First-principles data

B2 CuSc | RPBE (remark: not checked against measurements) | ballistic conductance per unit area across the (001) plane: 0.682 ×10¹⁵ S/m² | ballistic conductance per unit area across the (110) plane: 0.754 ×10¹⁵ S/m² | ballistic conductance per unit area across the (111) plane: 0.777 ×10¹⁵ S/m² | average Sharvin conductance per unit area over all plane orientations: 0.751 ×10¹⁵ S/m²
gas-phase dissociative ionization e⁻ + MnCp(NH2) → Mn(NH2)⁺ + Cp + 2 e⁻ | PBE0-D3(BJ)//ωB97X-D3(BJ) (remark: not checked against measurements) | reaction threshold energy from thermochemistry at 0 K: 10.33 eV
slab model of the orthorhombic Pca21 HfO$_2$ (001) surface (free-standing, 6 cation layers), polar axis along c, NH substituted for O, 1 per face per 26 Å² cell, face polarity as cut | r2SCAN on r2SCAN+rVV10 geometries (remark: not checked against measurements; the film left that phase as it relaxed, and what it became depends on the search; rough, as the bare film leaves this phase) | formation energy per NH replacing one O of the pristine slab, using NH$_3$ and producing H$_2$O (negative if favorable): 1.128 eV
gaseous Hf(CH3O)3(SiH3) | ωB97X-D3(BJ) | μ$_{tot}$: 4.14 D